Simulation summary

r2SCAN-D4//ωB97X-D3(BJ) predicts that TaCl₃(NiPr₂)⁻ formation by electron attachment to gas-phase TaCl₄(NiPr₂) with loss of a neutral chlorine atom (remark: not checked against measurements; a ground state's spin is unsure) has a thermodynamic energy threshold E_thr at 0 K of 2.77 eV.

B2GP-PLYP-D3(BJ)//ωB97X-D3(BJ) gives the gas-phase dissociative ionization e⁻ + SiF3(iPr-amd) → SiF3 + iPr-amd⁺ (rearranged) + 2 e⁻ (iPr-amd: N,N'-diisopropylacetamidinato) (remark: not checked against measurements) a thermodynamic energy threshold E_thr at 0 K of 10.22 eV.

PBE0-D3(BJ)//ωB97X-D3(BJ) gives the gas-phase dissociative electron attachment e⁻ + TiPh(OMe)3 → Ti(OMe)3⁻ + Ph (remark: not checked against measurements) a thermodynamic energy threshold E_thr at 0 K of 2.86 eV.

ωB97M-V//ωB97X-D3(BJ) predicts that the gas-phase dissociative ionization e⁻ + Ti(OMe)4(SMe2) → Ti(OMe)4⁺ + Me2S + 2 e⁻ (remark: not checked against measurements) has a thermodynamic energy threshold E_thr at 0 K of 9.16 eV.

r2SCAN-D4//ωB97X-D3(BJ) gives the gas-phase dissociative ionization e⁻ + MeSH → SMe⁺ (rearranged) + H + 2 e⁻ (parent molecule: methanethiol) (remark: not checked against measurements) a thermodynamic energy threshold E_thr at 0 K of 11.53 eV.

PBE0-D3(BJ)//ωB97X-D3(BJ) predicts that the gas-phase ion-pair formation e⁻ + Hf(OMe)4(thf) → Hf(OMe)3(thf)⁺ + OCH3⁻ + e⁻ (thf: tetrahydrofuran) (remark: not checked against measurements) has a thermodynamic energy threshold E_thr at 0 K of 7.37 eV.

r2SCAN-D4//ωB97X-D3(BJ) gives the gas-phase dissociative electron attachment e⁻ + Y(NMe2)2(OH) → Y(NMe2)2 + OH⁻ (remark: not checked against measurements) a thermodynamic energy threshold E_thr at 0 K of 3.58 eV.

r2SCAN-D4//ωB97X-D3(BJ) gives the gas-phase dissociative electron attachment e⁻ + YH(NEtMe)2 → YH(NEtMe) + NEtMe⁻ (remark: not checked against measurements) a thermodynamic energy threshold E_thr at 0 K of 2.93 eV.